Calculated properties

compound & space group & system & functional & remark & result \\
\hline
BaO₅Zn₄ & Cmmm & - & r²SCAN & - & binding energy of a hydrogen-like donor 7.22 meV; orbital radius of a hydrogen-like donor 39.1 Å; static permittivity that screens a point charge 26.5 \\
ThRu3Si2 & P6/mmm & - & r2SCAN+rVV10 & - & density 10.08 g/cm³; energy above competing phases 58 meV/atom; cohesive energy 6.79 eV/atom; states at Fermi level 0.52 per eV per atom \\
WSe2 with 40% MoSe2, doped with 10^20.6 cm⁻³ Nb, grown at 1100 °C with anion share 0.65 & - & - & HSE06 with charged-cell correction & - & acceptor level 0.144 eV \\
B₂BaRh₂ & I4/mmm & - & r²SCAN & - & density 6.93 g/cm³; energy above competing phases -62 meV/atom; cohesive energy 5.64 eV/atom; states at Fermi level 0.22 per eV per atom \\
Al₂LaPt & Cmcm & - & r²SCAN & - & magnetic moment 0.00 μB per atom \\
Ca2Au3 & Cmcm & - & GGA-PBE & - & density 9.05 g/cm³; energy above competing phases 23 meV/atom; cohesive energy 3.33 eV/atom; states at Fermi level 0.39 per eV per atom \\
RbPd2P2 & P4/mmm & - & r²SCAN & - & volume 22.8 Å³ per atom \\
H₂O on the −1%-strained LiF(001) surface & - & - & PBE-D3 & - & distance from the site 2.18 Å; shift of the vacuum level -0.020 eV \\
TiC on nitride planes Al·Al·Al·Al·Al·Al·Al·Al·Al·Al·Al·Al on GaN at +0% strain, In in channel plane 2 & - & - & LDA & planes in order from the GaN & sheet density 21.7 10¹²/cm²; mean barrier height 2.22 eV; least buckling of a nitride plane 0.55 Å; depth of the electron gas 3.46 Å; subband splitting 0.840 eV \\
LuMoRu2 & Fm-3m & - & r2SCAN+rVV10 & - & volume 16.0 Å³ per atom \\
CsPb₅Pd₃(0001) & P6/mmm & - & r2SCAN+rVV10 & - & surface energy 0.33 J/m² \\
BiISn & P3m1 & no spin & r2SCAN+rVV10 & - & volume 41.2 Å³ per atom \\